CaIrO3-type MgGeO₃ | LDA (remark: doubtful: it includes the strain energy of another functional's geometry) | formation energy per atom -2.39 eV per atom [experimental value: MgGeO3 (phase not stated): formation enthalpy -1208.3 kJ/mol (298 K)]
Ag₃Pd₂La (space group P6/mmm) | OFR2 | formation energy per atom -0.41 eV per atom
Ga₂ZnPt₃ (space group P4/mmm) | optB88-vdW (remark: doubtful: it includes the strain energy of another functional's geometry) | formation energy per atom -0.47 eV per atom
PtFeRe (space group P3m1) | GGA-PBEsol (remark: not the ground state) | formation energy per atom 0.03 eV per atom
Ta4CP2N (space group P-3m1) | PET-OMat-S (machine-learned potential) | formation energy per atom -0.77 eV per atom
Ti₂GeSi₃ (space group C2) | optB88-vdW (remark: doubtful: it includes the strain energy of another functional's geometry) | formation energy per atom -0.36 eV per atom
Hg₄CdSTe₄ (space group Imm2) | r²SCAN | formation energy per atom -0.28 eV per atom
In2GaAsSb2 (space group I-4m2) | r²SCAN | formation energy per atom -0.27 eV per atom
BaSrZn₂SiAl (space group P3m1) | r²SCAN+SOC | formation energy per atom -0.35 eV per atom
Al₂ZnTa (space group I4̄m2) | SevenNet-0 (machine-learned potential) | formation energy per atom -0.26 eV per atom
RuRb₄O₄ (space group C2/m) | LDA (remark: doubtful: it includes the strain energy of another functional's geometry) | formation energy per atom -1.46 eV per atom
Nb₂SrKO₆ (space group P4/mmm) | HSE | formation energy per atom -2.78 eV per atom
SnMn₂S₄ (space group Cmmm) | r²SCAN | formation energy per atom -0.86 eV per atom
ZrHfS₂Se₂ (space group C2/m) | r²SCAN+rVV10 | formation energy per atom -1.72 eV per atom
Mo₂TaHf (space group Fm3̄m) | HSE (remark: doubtful: it includes the strain energy of another functional's geometry) | formation energy per atom -0.01 eV per atom
MoV3C4 (space group Pmm2) | HSE | formation energy per atom 0.14 eV per atom